DFT results

1. zinc-blende GaAs [F-43m], vacancy of Ga next to interstitial H, charge -1, spin 1/2, about Cs symmetry, nucleus: As with 4 Ga at 2.45 to 2.47 Å, 4.15 Å from the atom with the most spin, mean of 2 alike: PBEsol on HSE06 geometries (remark: probably depends on the cell's size; rough, as it's sensitive to the k-mesh) arsenic-75 quadrupolar coupling constant C$_{Q}$ 9.79 MHz
2. Pt [Fm-3m], free-standing 1.25 nm diameter [111] nanowire, 55 atoms per repeat: r²SCAN on rescaled PBEsol geometries density of states at the Fermi level 1.75 states/(eV atom)
3. the gas-phase reaction HfI4 + SiH(OSiH3)3 → Hf(Si(OSiH3)3)I3 + HI, second reactant: a molecular model of a hydride; surface modeled: silica: ωB97X-D3(BJ) (remark: another of the model's groups binds in the highest saddle, which may lie too low) ΔS‡ (298 K, 1 bar, singlet path, vs. separated reactants) -184.0 J/(mol K), zero-point energy correction to the activation enthalpy from separated reactants (singlet pathway) -6.8 kJ mol⁻¹
4. isolated neutral Se–Os atom pair, spin treatment: unrestricted, state: lowest found: scalar-relativistic CCSD(T) (remark: unlike r2SCAN's) number of excess majority-spin electrons at a distance of 1.8 Å 0.00
5. amorphous Si3N4 with 4.3 NH2 and 4.3 NH per nm², reaction N-H* + HfCp(NMe2)3 → N-Hf(C5H5)(NMe2)2* + HNMe2 (HfCp(NMe2)3 = (cyclopentadienyl)tris(dimethylamido)hafnium) at a full inhibitor layer of acetic acid (bound by AcOH + NH2* → C2H3O2* + NH3; 4.3 per nm²), less one molecule per cell,, 1.16 nm² cell, gas at 10 Pa: transition-state theory on ωB97M-V//r²SCAN+rVV10 (remark: not checked against measurements; its edge-sharing tetrahedra may be unusually reactive; one patch of a glass that a learned potential made; the slab has a lower form; with estimated vibrations) Arrhenius activation energy E$_{a}$ with the adsorbed state as initial state, T = 250 °C 1.40 eV, log10 of the rate constant from the adsorbed state in s⁻¹ at 250 °C -3.1, log10 k$_{r}$ (reverse reaction, k$_{r}$ in s⁻¹) at 250 °C 4.9, log10 of the reaction probability per surface collision at 250 °C -12.7
6. the reaction COH* → OH* + C* on Ru(10-11): rev-vdW-DF2 carbon-oxygen distance in the activated complex (bond being broken) 1.99 Å, absolute value of the transition-state imaginary frequency, frozen slab 292 cm^-1, net adsorbate charge at the transition state from Bader analysis -0.93 e, ΔZPE‡ (forward) -0.05 eV
7. WSe$_{2}$/MoSe$_{2}$/WSe$_{2}$ trilayer with AbA BaB AbA stacking, bottom-up stacking notation, uppercase anions, strained into a commensurate 1×1 cell: r²SCAN+rVV10 (remark: not checked against measurements) in-plane lattice parameter a 3.303 Å, ε$_{biax}$(WSe$_{2}$ layer) -0.01 %, ε$_{biax}$(MoSe$_{2}$ layer) 0.02 %, interlayer binding energy E$_{b}$ per interface 22.19 meV/Å^2, potential step ΔV (upper minus lower vacuum) 0.0 mV, vertical 2D polarization (up is positive) 0.000 pC/m
8. amorphous In-Ga-Zn oxide (In:Ga:Zn = 3:1:2), O atom (bonded to 1 In and 2 Zn; to 2 In and 2 Zn without the defect; 2.67 Å from the defect) at an O vacancy holding one H (charge +1; as H on metal; the missing O was bonded to 3 In and 1 Zn; nearest metals Zn at 1.7 Å, In at 2.2 Å, In at 2.5 Å, In at 2.6 Å and In at 3.4 Å): HSE06 on r²SCAN geometries (remark: such values missed their lab check; a learned potential made the glass; includes a lasting rearrangement of the glass; the sign means little, as η is near 1) ¹⁷O QCC (C_Q) -4.66 MHz
9. lone gallium atom on a free-standing one-layer 1H-MoSe$_{2}$ membrane with one vacant Se column (two Se atoms missing): RPBE on r²SCAN+rVV10 geometries (remark: the same calculation in r2SCAN+rVV10 missed its lab check) E$_{bind}$ at the most favourable binding site, free-atom reference, positive when bound 1.70 eV, transition-state energy relative to the isolated atom, for passage through the sheet 0.90 eV, energy relative to an adatom on the pristine sheet at its deepest site -1.12 eV, relative energy of the pass-through transition state (zero: adatom on pristine sheet) 1.48 eV
10. methylated a-SiO$_{2}$ representing SiOCH, with surface densities of 2.8 nm⁻² for Si-CH$_{3}$ and 1.4 nm⁻² for OH, reaction [C4H12NSi]* + Ru(chd)(CO)3 → [C4H12NSi]Ru(chd)(CO)2* + CO (Ru(chd)(CO)3 = tricarbonyl(1,3-cyclohexadiene)ruthenium) at a full inhibitor layer of bis(dimethylamino)dimethylsilane (bound by SiMe2(NMe2)2 + H* → SiC4H12N* + C2H7N; 0.7 per nm²), A = 1.45 nm² per cell: r²SCAN+rVV10 (remark: an unconfirmed saddle; one patch of a glass that a learned potential made; the slab may have a lower form) transition-state Ru–N distance (reacting atoms) 3.11 Å, transition-state Ru–C distance (reacting atoms) 2.88 Å
11. dissociative electron attachment to gas-phase ZnBrI yielding I⁻ and ZnBr: PBE0-D3(BJ)//ωB97X-D3(BJ) (remark: not checked against measurements) E$_{th}$ (thermochemical, 0 K) 0.24 eV
12. reaction Mo((CH3)3CN)2(N(CH3)2)2* → Mo((CH3)3CN)2(N(CH3)2)* + N(CH3)2* on Mo(111): harmonic transition-state theory on r²SCAN+rVV10//rev-vdW-DF2 (remark: the same calculation in rev-vdW-DF2 missed its lab check on barriers) log10 k$_{f}$(200 °C) in s⁻¹ 10.0, log10 k$_{f}$(300 °C) in s⁻¹ 10.5, log10 k$_{f}$(400 °C) in s⁻¹ 10.9, base-10 logarithm of the per-site reverse rate constant in s⁻¹ at 300 °C and unit coverages -6.8, log10 of the reactive sticking coefficient at 300 °C 0.0
13. HI* dissociation to H* and I* on δ-Ni$_{2}$Si(100) with Ni termination (indexed with b < a < c): rev-vdW-DF2 (remark: the saddle is mainly another motion than the bond's breaking) iodine-hydrogen distance in the activated complex (bond being broken) 1.66 Å, absolute value of the transition-state imaginary frequency, frozen slab 35 cm^-1, net adsorbate charge at the transition state from Bader analysis 0.10 e, ΔZPE‡ (forward) -0.02 eV
14. wurtzite AlN with Zn on 12.5% of the cation sites and Ti on 12.5% of the cation sites, stress-free, one quasi-random Al36Zn6Ti6N48 cell, lowest unconstrained path found for polarization reversal in 48 formula units: DFT (PBEsol) (remark: not checked against measurements) activation barrier for ferroelectric switching 75.3 meV per formula unit
15. hydrogen interstitial defect in amorphous In-Ga-Zn oxide of metal composition In:Ga:Zn = 5:1:6, electron chemical potential at the CBM, ½H$_{2}$ as the reservoir: HSE06 hybrid DFT (remark: a learned potential made the glass; not checked against measurements) formation energy spread (1σ) over sites at charge +1 0.18 eV, SD over sites of the formation energy E$_{f}$ in the -1 charge state (non-hydride configurations excluded at -1) 0.29 eV
16. reaction SiN(C(CH3)(NCH3))(CH3)* → Me-amd* + Si* on Ru/Si-terminated CsCl-type RuSi(110), Me-amd: N,N'-dimethylacetamidinate: rev-vdW-DF2 (remark: the barrier may be far too high, as the path may not begin at the reactant's lowest pose) nitrogen-silicon distance in the activated complex (bond being broken) 2.55 Å, absolute value of the transition-state imaginary frequency, frozen slab 53 cm^-1, net adsorbate charge at the transition state from Bader analysis -0.18 e, ΔZPE‡ (forward) -0.03 eV